Computed values

crystal & symmetry & case & theory & remark & result \\
\hline
the reaction CH2C(O)CHCC(C)CC* + O* → CHC(O)CHCC(C)CC* + OH* on Ru(10-11) & - & - & RPBE//rev-vdW-DF2 & - & activation barrier from the separately adsorbed reactants 1.19 eV \\
As in place of one Ti atom 4.2 Å below the TiN(100) surface & - & - & r2SCAN+rVV10 on rescaled rev-vdW-DF2 geometries & the same calculation in rev-vdW-DF2 missed its lab check on pure metals & substitution energy (As taken from gaseous AsH3 minus 3/2 H2, Ti returned to solid Ti) 6.67 eV \\
Rh & Fm-3m & Y on Rh's site & RPBE & the same calculation in PBEsol missed its lab check & relaxation volume 10.2 Å³; slope of the formation energy with tensile biaxial strain in the (111) plane -225 meV/%; slope of the formation energy with tensile strain under uniaxial stress along [100] -61 meV/% \\
interstitial H in amorphous In-Ga-Zn oxide (In:Ga:Zn = 4:2:3) & - & 168-atom sample no. 3, Fermi level at the conduction band minimum, against ½H2 & DD-PBE0 & a learned potential made the glass; not checked against measurements; includes a lasting rearrangement of the glass & formation energy at the most stable site (charge -1, as a hydroxyl beside two trapped electrons) -1.05 eV \\
HfO2:Ba (Pca2₁, 3.12% cation-site substitution, 1.56% of O sites vacant for charge balance) & - & (001) film, equibiaxial strain +1%, one SQS realization, cell contents Hf31BaO63 & r2SCAN+rVV10 & - & density 10.224 g/cm³; effective polar phonon frequency 292 cm-1 \\
polar orthorhombic (Pca21) Hf0.5Zr0.5O2 with Ce on 6.25% of the cation sites & - & (111) film at +2% biaxial strain, one quasi-random Hf15Zr15Ce2O64 cell, uniform polarization reversal with the polar and spacer layers swapping roles & r²SCAN & not checked against measurements; another path to the same state is lower & switching barrier 41.6 meV per formula unit \\
an adatom of Na on free-standing monolayer 2H-MoTe2 & - & - & rev-vdW-DF2 & such values missed their lab check & transition level above valence band (+1/0) 0.82 eV; transition level below conduction band (+1/0) 0.29 eV; transition level relative to the vacuum level (+1/0) -4.26 eV \\
BOC(CF3)(CHC(CF3)(O)) adsorbed on the Ir(111) surface & - & - & optB88-vdW//rev-vdW-DF2 & the same calculation in rev-vdW-DF2 missed its lab check & formation energy (against BH3(g), H2O(g), CH4(g), HF(g) and H2(g)) 6.02 eV \\
bare a-HfO2 & - & reaction Hf* + Hhfac(g) → Hf(hfac)* + H* (on O) at a top Hf atom (originally bonded to 5 O), 1.19 nm² surface cell & ωB97M-V//r2SCAN+rVV10 & not checked against measurements; one patch of a glass that a learned potential made & reaction energy of the ligand's uptake -3.49 eV \\
sapphire (Al2O3) & - & Mg_Al defect, charge 0, spin 1/2, about C1 symmetry, nucleus: O with 3 Al at 1.87 to 2.05 Å and 1 Mg at 2.34 Å, with the most spin & DD-PBE0 on HSE06 geometries & - & isotropic ¹⁷O hyperfine coupling a -56.5 MHz; axial ¹⁷O hyperfine coupling b (A∥ = a + 2b) -117 MHz; quadrupole coupling eQVzz/h of ¹⁷O -13.0 MHz; net spin on the atom (in its Voronoi cell) 0.755 electrons \\
MoOBr2* decomposition to MoOBr* + Br* over Mo/N-terminated β-Mo2N(001) & - & - & harmonic transition-state theory on r2SCAN+rVV10//rev-vdW-DF2 & the same calculation in rev-vdW-DF2 missed its lab check on barriers & log10 of the forward rate constant in s⁻¹ (200 °C) 9.3; log10 of the forward rate constant in s⁻¹ (300 °C) 9.9; log10 of the forward rate constant in s⁻¹ (400 °C) 10.3; log10 of the backward rate constant in s⁻¹ (300 °C, per site at unit coverages) 1.0 \\
gas-phase reaction e + CrO2Cl(NH2) → CrO2(NH2) + Cl⁺ + 2e & - & - & r2SCAN-D4//ωB97X-D3(BJ) & not checked against measurements; the double hybrid and the other functionals disagree & thermochemical threshold energy at 0 K 16.51 eV \\